DFT results

At the r2SCAN meta-GGA level, a vacancy of Al in θ-Al2O3 (space group C2/m) (on the Al site with 4 O neighbours at a mean 1.77 Å, net spin 2 μB at charge -1 and 1 μB at charge -2, in a metastable form at charge -1) (remark: such energies were too low in their lab check) shows a vertical transition energy for radiative electron capture, initial charge state -1 of 3.81 eV and a vertical photoionization energy for hole emission from charge state -1 of 1.76 eV.